1. tetragonal Hf2Zn (space group I4/mcm): r²SCAN ρλ along the worst axis 19.6 ×10⁻¹⁶ Ω m²
2. La5Au4In (space group P4/mmm): r²SCAN unscreened free-carrier plasma energy ħω_p 4.25 eV, minimum unscreened plasma energy over polarizations 4.05 eV, lowest plasmon energy 10.71 eV, LSPR quality factor −ε′/ε″ (λ = 633 nm) 0.33, solar absorptance of an opaque sample 38 %, VLT (10 nm film) 30 %